Simulation summary

Nb2TiSiC4 (space group P3m1), +4.5% shear deformation between [1-100] and [0001] by r²SCAN (remark: without LO-TO splitting) → highest zone-center phonon frequency 734 cm⁻¹
WPt2 (space group Immm), +3% (001) biaxial strain, out-of-plane dimension fixed by r²SCAN → lowest optical phonon at the zone centre (negative if imaginary) 90.98 cm⁻¹
manganese(II) metasilicate (space group R-3) by r²SCAN → largest spin moment on one atom 4.257 μB
K3RbS2 (space group P-4m2), at 0.5 GPa by HSE06 (remark: without LO-TO splitting) → highest zone-center phonon frequency 191 cm⁻¹
HfTiCSb (space group P-6m2) by r²SCAN+D3(BJ)-ATM+SOC → volume 16 Å³ per atom
BaCuSn (space group P-6m2) by HSE06 → formation energy -0.4 eV per atom
CdHg2STe2 (space group P3m1) by r²SCAN (remark: doubtful: two programs disagree under PBEsol) → mean lattice thermal conductivity at 300 K 0.684 W/(m K), lattice thermal conductivity across the c axis at 300 K 0.739 W/(m K), lattice thermal conductivity along the c axis at 300 K 0.574 W/(m K), mean lattice thermal conductivity at 300 K with a single isotope of each element 0.686 W/(m K)
Cr3Si (space group Fm-3m), -1.6% uniaxial strain along [001] by r²SCAN (remark: doubtful) → net magnetic moment 0.5 μB per atom